First-principles data

formula & symmetry & functional & G [GPa] & Young's modulus E [GPa] \\
\hline
BaZrGe$_3$O$_9$ & P$\bar{6}$c2 & r2SCAN meta-GGA & 40 & 105 \\